Simulation summary

formula & system & theory & remark & result \\
\hline
antiparallel bilayer of GaSe-type InS midway between AbbA BaaB and AbbA CbbC stacking & anion positions in capital letters, lowest atomic plane first & LDA & not checked against measurements & energy relative to AbbA BaaB stacking 18.88 meV per unit cell; interlayer distance between facing atomic planes 2.962 Å \\
AbbA CbbC-stacked GaSe-type In$_2$SeTe bilayer, upper layer Se-In-In-Te and lower layer Te-In-In-Se from the bottom & anion positions in capital letters, lowest atomic plane first & HSE06-D3(BJ) on r²SCAN+rVV10 geometries & not checked against measurements; sensitive to the layer spacing, which this method didn't relax & energy relative to AbbA BaaB stacking -18.18 meV per unit cell \\
bilayer of GaSe-type GaInS2 (S-Ga-In-S from the bottom) on GaSe-type GaInS2 (S-In-Ga-S from the bottom) midway between AbbA BaaB and AbbA CbbC stacking & anion positions in capital letters, lowest atomic plane first & rev-vdW-DF2 & not checked against measurements & energy relative to AbbA BaaB stacking 14.25 meV per unit cell; interlayer distance between facing atomic planes 3.184 Å \\